Calculated properties

formula, symmetry, functional, logarithmic average phonon frequency ω_log [meV], clean-limit London penetration depth [nm], clean-limit coherence length [nm], λ⟨ω²⟩ [meV²]
Bi2SrRa3, No. 71, DFT-PBEsol, 5.3, 148, 666, 19